Computed values

non-crystalline SiO$_2$ bearing 4.1 surface OH groups per nm², reaction O-H* + SiMe(NMe2)3 → O-SiMe(NMe2)2* + HNMe2 (first ligand exchange), A$_{cell}$ = 1.45 nm² by RPBE//r²SCAN+rVV10 (remark: not checked against measurements; one patch of a glass that a learned potential made) -> pre-reaction adsorption energy (negative = energetically favorable) 0.11 eV, reaction energy from separated reactants to separated products -0.82 eV, E(adsorbed products before desorption) − E(separated reactants) -0.66 eV, gaseous product desorption energy -0.17 eV
Ge(110) with a monolayer of H (one on each outermost Ge atom), etch step (*Ge)(*GeH)2Ge• + SF4(g) → (*Ge)(*GeH)2GeF + SF3(g) (the dangling bond taking F from SF4), A$_{cell}$ = 1.36 nm² by rev-vdW-DF2//r²SCAN+rVV10 (remark: not checked against measurements) -> energy of adsorption before reaction (negative = favourable) -0.39 eV, ΔE$_{rxn}$ from isolated reactants to adsorbed products (before desorption) -1.02 eV
Si(100)-(2×1), with one H on each dimer atom, reaction Si-H* + InMe2(dmp) → Si-InMe(dmp)* + CH4 (ligand exchange on a hydrogen-ended surface; dmp = 3-dimethylaminopropyl), 1.18 nm² cell by rev-vdW-DF2//r²SCAN+rVV10 (remark: not checked against measurements) -> pre-reaction adsorption energy (negative = energetically favorable) -0.54 eV, reaction energy from separated reactants to separated products -1.42 eV, E(separated products) − E(separated reactants) at the best site found -1.49 eV, E(adsorbed products before desorption) − E(separated reactants) -1.31 eV